Computed values

tetragonal Ge<sub>2</sub>Pd<sub>7</sub>Sc (I4/mmm), (100) facet, 4.0 Å thick layer
functional: HSE06
computed E<sub>gap</sub>: 0.00 eV

triclinic Al<sub>11</sub>Re<sub>4</sub> (P-1), Ge incorporated on the Al sublattice (Ge<sub>Al</sub>) (site 2 of 6), 9.09% Ge substitution
functional: r2SCAN
cell parameter a: 5.067 Å
lattice parameter b: 5.200 Å
lattice constant c: 8.954 Å
average bond length at the dopant site (11 nearest neighbors): 2.790 Å
volume change per atom: -0.250 %

N<sub>2</sub>SrTi, (100)-oriented film, ≈10-Å-thick layer
functional: HSE06
CBM depth below vacuum: 1.52 eV

monoclinic Se<sub>5</sub>Sn<sub>4</sub>Sr (C2/m), Sb incorporated on the Se sublattice (Sb<sub>Se</sub>) (site 2 of 3), 1 in every 15 substituted
functional: HSE06
computed occupied-unoccupied gap: 0.000 eV

tetragonal Ge<sub>3</sub>Ni<sub>4</sub>SiY<sub>2</sub> (P-4m2), Au incorporated on the Ni sublattice (Au<sub>Ni</sub>) (site 2 of 3), 1 in every 16 substituted
functional: HSE06
remark: doubtful: it includes the strain energy of another functional's geometry
energy of substitution: 0.42 eV

chalcopyrite CdSb<sub>2</sub>Sn, (110) facet, 4.6 Å thick layer
functional: LDA
remark: doubtful: it includes the strain energy of another functional's geometry
E<sub>surf</sub>: 0.52 J/m2

In2Al3P2As3 (Imm2), (100) surface, 8.1 Å film
functional: HSE06
computed E<sub>g</sub> (direct): 2.080 eV

trigonal Al<sub>8</sub>CaSr<sub>3</sub> (P3m1), Ga incorporated on the Al sublattice (Ga<sub>Al</sub>) (site 1 of 4), 1 in every 24 substituted
functional: PBEsol
mean density of states in a window of roughly ±0.4 eV centred on E<sub>F</sub>: 0.492 states/eV per atom